{"compound": "Ru", "space_group": "P63/mmc", "system": "Ni on Ru's site at the top of the slip by 1/3[1-100] on (0001)", "method": "r2SCAN meta-GGA", "remark": "not checked against measurements; the reference site may not be converged", "segregation energy at the site closest to the fault plane (negative = bound) [eV]": -0.351, "change in fault energy per 1% of sites, estimated for a dilute random solid solution [mJ/m²]": -16.6}
{"compound": "InAl7N8", "space_group": "Cm", "system": "interstitial Co, an ordered alloy", "method": "r2SCAN with HSE06 band edges", "remark": "a lower state may be missing; less sure for a partly filled d or f shell; an unsure finite-size correction; the host's gap may be too narrow", "charge-state transition level (+3/+2) referenced to the VBM [eV]": 0.97, "charge-state transition level (+3/+2) under the CBM [eV]": 3.56}
{"compound": "gas-phase dissociation VO(OiPr)3 → VO(OiPr)2 + OiPr", "method": "PBE0-D3(BJ)//ωB97X-D3(BJ)", "remark": "not checked against measurements", "0 K bond dissociation energy [eV]": 3.58}
{"compound": "Mo(N(CH3)2)2N adsorbed on Mo/N-terminated β-Mo2N(001)", "method": "rev-vdW-DF2", "remark": "this method missed its lab check", "formation energy referenced to solid Mo and gas-phase CH4, NH3 and H2 [eV]": 1.48}